{"formula": "bare copper(111)", "case": "reaction [C6H5N]H* + Cu(hfac)2 → [C6H5N]Cu(hfac)* + Hhfac (Cu(hfac)2 = bis(hexafluoroacetylacetonato)copper) at a full inhibitor layer of aniline (bound by aniline → C6H6N* + ½ H2; 5.4 per nm²), lateral cell area: 1.48 nm²", "xc": "r2SCAN+rVV10", "remark": "not checked against measurements; a lower path may exist; from a constrained structure, not a true saddle", "transition-state energy relative to the separated reactants [eV]": 4.87}
{"formula": "OH- and H-passivated Si(100)-(2×1) with one of each on every dimer and the OH groups lined up on a single side of the row", "case": "reaction O-H* + HfCp(NMe2)3 → O-Hf(NMe2)3* + CpH (HfCp(NMe2)3 = (cyclopentadienyl)tris(dimethylamido)hafnium), lateral cell area 1.18 nm², under 10 Pa of gas", "xc": "transition-state theory on ωB97M-V//r2SCAN+rVV10", "remark": "r2SCAN+rVV10 missed its lab check on sticking probabilities; a higher saddle may lie on the way; a lower path may exist; with estimated vibrations", "base-10 logarithm of the unimolecular rate constant from the adsorbed state in s⁻¹ at 250 °C": 2.6}
{"formula": "amorphous HfO2 surface with an OH density of 6.7 nm⁻²", "case": "reaction O-H* + GaMe3 → O-GaMe2* + CH4 (GaMe3 = trimethylgallium) at a full inhibitor layer of butanethiol (bound by BuSH + OH* → C4H9S* + H2O; 3.3 per nm²), less one molecule per cell,, lateral cell area 1.19 nm², under 10 Pa of gas", "xc": "transition-state theory on ωB97M-V//r2SCAN+rVV10", "remark": "not checked against measurements; one patch of a glass that a learned potential made; with estimated vibrations", "Arrhenius parameter Ea for the rate constant from the adsorbed state at 250 °C [eV]": 1.06, "base-10 logarithm of the unimolecular rate constant from the adsorbed state in s⁻¹ at 250 °C": 2.9, "log10 of the reverse rate constant in s⁻¹ at 250 °C": 1.4, "Arrhenius desorption energy E_des of the gaseous product, T = 250 °C [eV]": 0.05, "log10 of the rate coefficient for desorption of the gaseous product in s⁻¹ at 250 °C": 12.2, "log10 of the probability of reaction per gas-surface collision at 250 °C": -6.4}
{"formula": "bare tungsten(110)", "case": "tris(cyclopentadienyl)lanthanum adsorbed on a full inhibitor layer of aniline (bound by aniline → C6H6N* + ½ H2; 2.7 per nm²), lateral cell area: 1.48 nm²", "xc": "r2SCAN+rVV10", "shortest distance from the molecule's La to an inhibitor's N [Å]": 3.00, "z(La, precursor) − z(top heavy atom, undisturbed layer) [Å]": 0.6, "adsorbate net charge from Bader analysis [e]": -0.03}
{"formula": "bare cobalt(0001)", "case": "reaction Hf(NMe2)4 → C8H23HfN4* + H* (by C-H scission; Hf(NMe2)4 = tetrakis(dimethylamido)hafnium) at a full inhibitor layer of butanal (bound by butanal → C4H7O* + ½ H2; 6.1 per nm²), less one molecule per cell,, lateral cell area: 1.47 nm²", "xc": "optB88-vdW//r2SCAN+rVV10", "remark": "not checked against measurements; a product has no bond to the surface, and might desorb; the inhibitors move aside, over an unknown barrier; the reference layer relaxed to a lower form", "E(adsorbed products) − E(separated reactants) [eV]": 0.09}
{"formula": "β-Si3N4(0001) slab with coverages of 6.0 nm⁻² for Si-H and 6.0 nm⁻² for NH", "case": "reaction Si-H* + RuCp2 → Si-Ru(C5H5)* + CpH (RuCp2 = bis(cyclopentadienyl)ruthenium), lateral cell area: 1.50 nm²", "xc": "optB88-vdW//r2SCAN+rVV10", "remark": "not checked against measurements", "E(adsorbed products) − E(separated reactants) [eV]": 1.24, "net reaction energy with reactants and products at infinite separation [eV]": 1.76, "energy required to desorb the gaseous product [eV]": 0.53}
{"formula": "amorphous InGaZnO4 with 6.9 OH per nm²", "case": "reaction Ru(PhEt)(Et-chd) → Ru(PhEt)* + Et-chd (Ru(PhEt)(Et-chd) = (1-ethyl-1,4-cyclohexadiene)(ethylbenzene)ruthenium), 1.16 nm² cell, gas at 10 Pa", "xc": "transition-state theory on HSE06-D3(BJ)//r2SCAN+rVV10", "remark": "r2SCAN+rVV10 missed its lab check on sticking probabilities; a lower path may exist; crowded by its periodic images; one patch of a glass that a learned potential made; the saddle may be that of another motion; the slab has a lower form; with estimated vibrations", "log10 of the net rate per site in s⁻¹ at 150 °C, for this reaction in the absence of competing ones": -6.6, "log10 of the net rate per site in s⁻¹ at 250 °C, for this reaction in the absence of competing ones": -5.2, "log10 of the net rate per site in s⁻¹ at 350 °C, for this reaction in the absence of competing ones": -4.6, "log10 of the net rate per site in s⁻¹ at 450 °C, for this reaction in the absence of competing ones": -4.1}
{"formula": "amorphous Al2O3 with 7.2 OH per nm², carrying the product of O-H* + MoCp2H2 → O-MoH2(C5H5)* + CpH", "case": "H2 adsorbed, lateral cell area: 1.11 nm²", "xc": "rev-vdW-DF2//r2SCAN+rVV10", "remark": "not checked against measurements; one patch of a glass that a learned potential made; the slab has a lower form", "adsorption energy for molecular (undissociated) adsorption, negative if favourable [eV]": -0.10}
{"formula": "clean TiN(100)", "case": "reaction Mo(cht)(CO)3 → C10H7MoO3* + H* (by C-H scission, on the surface's metal atoms; Mo(cht)(CO)3 = tricarbonyl(cycloheptatriene)molybdenum) at a full inhibitor layer of pyridine (bound by pyridine → C5H4N* + ½ H2; 4.5 per nm²), lateral cell area 1.78 nm², under 10 Pa of gas", "xc": "transition-state theory on rev-vdW-DF2//r2SCAN+rVV10", "remark": "not checked against measurements; a higher saddle may lie on the way; with estimated vibrations", "log10 of the probability of reaction per gas-surface collision at 250 °C": -33.7}
{"formula": "amorphous SiO2 surface with an OH density of 4.1 nm⁻²", "case": "reaction C4H11O2Si* + H2 → C4H12O2Si + H* at a full inhibitor layer of butyltrihydroxysilane (bound by Si(nBu)(OH)3 + H* → SiC4H11O2* + H2O; 2.8 per nm²), lateral cell area: 1.45 nm²", "xc": "optB88-vdW//r2SCAN+rVV10", "remark": "r2SCAN+rVV10 missed its lab check on layers' densities and losses; one patch of a glass that a learned potential made; the slab has a lower form", "reaction barrier from the adsorbed state [eV]": 2.66, "transition-state energy relative to the separated reactants [eV]": 2.53, "E(adsorbed products) − E(separated reactants) [eV]": 0.82, "net reaction energy with reactants and products at infinite separation [eV]": 2.45, "energy required to desorb the gaseous product [eV]": 1.62}
{"formula": "bare Ru(0001)", "case": "reaction Ru(tmm)(CO)3 → Ru(tmm)(CO)2* + CO* (Ru(tmm)(CO)3 = tricarbonyl(trimethylenemethane)ruthenium) at a full inhibitor layer of phenylphosphonic acid (bound by PhPO3H2 → PC6H6O3* + ½ H2; 1.9 per nm²), 1.57 nm² cell", "xc": "optB88-vdW//r2SCAN+rVV10", "remark": "not checked against measurements; the inhibitors move aside, over an unknown barrier", "E(adsorbed products) − E(separated reactants) [eV]": -0.83}
{"formula": "O-precovered Mo(110) (θ = 0.5 ML, threefold hollows, 2×1 structure)", "case": "reaction Ru(EtCp)2 → C14H17Ru* + H* (by C-H scission, on the surface's metal atoms; Ru(EtCp)2 = bis(ethylcyclopentadienyl)ruthenium) at a full inhibitor layer of (dimethylamino)trimethylsilane (bound by SiMe3(NMe2) → SiC3H9* + C2H6N*; 1.1 per nm²), less one molecule per cell,, lateral cell area: 1.82 nm²", "xc": "r2SCAN+rVV10", "TS bond length of the reacting C–H pair [Å]": 1.50, "TS bond length of the reacting H–Mo pair [Å]": 1.83, "TS bond length of the reacting C–Mo pair [Å]": 2.27}
{"formula": "hydroxylated wurtzite ZnO(0001) (5.6 bridging OH/nm²)", "case": "reaction HfCl4 → HfCl3* + Cl* at a full inhibitor layer of (dimethylamino)trimethylsilane (bound by SiMe3(NMe2) + H* → SiC3H9* + C2H7N; 2.8 per nm²), lateral cell area 1.44 nm², under 10 Pa of gas", "xc": "transition-state theory on rev-vdW-DF2//r2SCAN+rVV10", "remark": "not checked against measurements; the polar slab has an unscreened field; with estimated vibrations", "base-10 logarithm of the unimolecular rate constant from the adsorbed state in s⁻¹ at 250 °C": -0.9}
{"formula": "bare NiSi(010) surface, indexed in Pnma with b as the shortest axis", "case": "tetrakis(dimethylamido)hafnium adsorbed, lateral cell area: 1.13 nm²", "xc": "r2SCAN+rVV10", "remark": "not checked against measurements; crowded by its periodic images; the slab has a lower form", "adsorption energy for molecular (undissociated) adsorption, negative if favourable [eV]": -3.66}
{"formula": "native oxide of molybdenum, modeled as amorphous MoO3 with 4.1 OH per nm²", "case": "tricarbonyl(trimethylenemethane)ruthenium adsorbed on a full inhibitor layer of butylphosphonic acid (bound by BuPO3H2 + OH* → PC4H10O3* + H2O; 3.4 per nm²), less one molecule per cell,, lateral cell area 1.46 nm², under 10 Pa of gas", "xc": "transition-state theory on r2SCAN+rVV10", "remark": "not checked against measurements; a structure isn't fully relaxed; one patch of a glass that a learned potential made; the reference layer relaxed to a lower form; with estimated vibrations", "base-10 logarithm of the equilibrium fractional coverage of the intact adsorbate at 250 °C, without reactions": -8.6}
{"formula": "native-oxide model for ruthenium consisting of a disordered RuO2 layer on Ru(0001) with 3.8 OH per square nanometre", "case": "reaction Ru(EtCp)2 → C14H17Ru* + H* (by C-H scission, and then H2O leaves to the gas; Ru(EtCp)2 = bis(ethylcyclopentadienyl)ruthenium) at a full inhibitor layer of pyridine (bound by pyridine → pyridine*; 1.9 per nm²), lateral cell area: 1.57 nm²", "xc": "r2SCAN+rVV10", "remark": "one patch of a glass that a learned potential made; the reference layer relaxed to a lower form", "TS bond length of the reacting H–O pair [Å]": 1.35, "TS bond length of the reacting C–H pair [Å]": 1.28, "TS bond length of the reacting C–Ru pair [Å]": 2.43}
{"formula": "AlN(0001), with NH2 on three in four of the top Al atoms and NH3 on the rest, carrying the product of N-H* + Ru(cymene)(chd) → N-Ru(cymene)(chd·H)*", "case": "reaction Ru(cymene)(chd·H)* + H2 → RuH(cymene)* + chd·H2, lateral cell area: 1.00 nm²", "xc": "r2SCAN+rVV10", "remark": "not checked against measurements; a higher saddle may lie on the way; a lower path may exist; the polar slab has an unscreened field; the precursor's own reaction is doubtful", "transition-state energy relative to the separated reactants [eV]": 1.13, "maximum barrier from a local minimum on the reaction path [eV]": 0.26}
{"formula": "Cu2O(100) with 5.6 bridging OH per nm² (a model of copper's native oxide), carrying the product of O-H* + Ru(EtCp)(NC4H4) → O-Ru(EtCp)* + pyrrole", "case": "reaction Ru(EtCp)* + H2 → RuH* + EtCpH, 1.43 nm² cell, gas at 10 Pa", "xc": "transition-state theory on r2SCAN+rVV10", "remark": "not checked against measurements; a spin crossing wasn't calculated; the precursor's own reaction is doubtful; with estimated vibrations", "log10 of the frequency factor for reaction of the adsorbed molecule in s⁻¹ at 250 °C": 11.0, "base-10 logarithm of the unimolecular rate constant from the adsorbed state in s⁻¹ at 250 °C": 2.1}
{"formula": "amorphous TiO2 with 4.1 OH per nm² after the reaction O-H* + Ru(EtCp)(NC4H4) → O-Ru(EtCp)* + pyrrole", "case": "reaction Ru(EtCp)* + H2 → RuH(EtCp)* + H* (with that H on an atom that held the fragment), lateral cell area: 1.46 nm²", "xc": "r2SCAN+rVV10", "remark": "not checked against measurements; one patch of a glass that a learned potential made; the path runs on past a lower product", "E(adsorbed products) − E(separated reactants) [eV]": 0.77}